Calculated properties

Sr2SH2 in I4/mmm / DFT (PBEsol) (remark: without LO-TO splitting) / highest optical phonon frequency at Γ 963 cm⁻¹
cubic CsH6IrSr in F-43m / PET-OMat-S+D3(BJ) (machine-learned potential) (remark: without LO-TO splitting) / highest optical phonon frequency at Γ 1990 cm⁻¹
tetragonal Al2EuNiZn in I4mm / PET-OMat-S (machine-learned potential) (remark: without LO-TO splitting) / highest optical phonon frequency at Γ 301 cm⁻¹
tetragonal AsLuO8TaY in I-4m2 / DFT (PBEsol) (remark: without LO-TO splitting) / highest optical phonon frequency at Γ 931 cm⁻¹